Formula, Symmetry, Theory, Remark, Mixing enthalpy with respect to I4/mmm CaMg2CdSe4 and I4/mmm CaMg2CdTe4 [meV atom⁻¹]
CaMg2CdTeSe3, "Immm, no. 71", DFT (PBEsol), doubtful: the cell and its end members may not have kept one structure, 34.17